DFT results

Q: What does r2SCAN+SOC give for neutral Ti<sub>Zr</sub> (site 2 of 2) in hafnium zirconium titanium nitride (HfZr<sub>2</sub>Ti<sub>2</sub>N<sub>5</sub>) (I4mm) (50-atom host supercell, chemical potentials taken from the elemental phases) (remark: doubtful: it includes the strain energy of another functional's geometry)?
A: The ΔE<sub>f</sub> is 0.02 eV.

Q: What does PET-OMAD-S (machine-learned potential) give for a neutral H interstitial in TaNb5P6 (C2) (36-atom cell, from the pure elements)?
A: The ΔE<sub>f</sub> is -0.12 eV.